First-principles data

DFT-PBE run on GaAlAsP in I212121 finished: highest phonon frequency at q = 0 for the cell used in the calculation = 417.5 cm⁻¹, enthalpy of mixing ΔH_mix from the P-4m2 end members GaAlP2 and GaAlAs2 = 4.817 meV per atom